Computed values

Compound & Symmetry & Functional & ΔH$_{f}$ [eV per atom] \\
\hline
LiCH$_{3}$Se$_{3}$ & Pna2$_{1}$, no. 33 & PBE+D3(BJ) & -0.02 \\